At the r2SCAN on HSE06 geometries level, the tin–hydrogen complex (Sn_Ga–Hᵢ) in GaAs (charge +1, spin 1/2, about C3v symmetry, nucleus: As with 4 Ga at 2.45 Å, 6.22 Å from the atom with the most spin, mean of 3 alike) (remark: this charge is never the stable one) shows a quadrupole coupling constant e²qQ/h of ⁷⁵As of 7.36 MHz and a spin-up minus spin-down electron count in the atom's Voronoi cell of 0.020 electrons.